compound, symmetry, case, method, specific surface energy [J m-2]
CoNiAs, F-43m, "(110) surface, 7.6 Å film", PET-OMat-S (machine-learned potential), 1.36